First-principles data

amorphous HfO2 with 6.7 OH per nm², reaction Hf(NEtMe)4 → HfC12H32N4(H)* (in which the surface's O-H bond parts, with what it took from the surface in brackets; Hf(NEtMe)4 = tetrakis(ethylmethylamido)hafnium) at a full inhibitor layer of acetylacetone (enol) (bound by Hacac + OH* → C5H7O2* + H2O; 3.3 per nm²), less one molecule per cell,, 1.19 nm² cell, gas at 10 Pa by transition-state theory on ωB97M-V//r²SCAN+rVV10 (remark: not checked against measurements; a product has no bond to the surface, and might desorb; crowded by its periodic images; one patch of a glass that a learned potential made; the product can fall back, so it assumes a further step that takes 1 s; with estimated vibrations) → log10 of the net rate per site in s⁻¹ at 150 °C, for this reaction in the absence of competing ones -20.4, log10 of the net rate per site in s⁻¹ at 250 °C, for this reaction in the absence of competing ones -20.4, log10 of the net rate per site in s⁻¹ at 350 °C, for this reaction in the absence of competing ones -20.4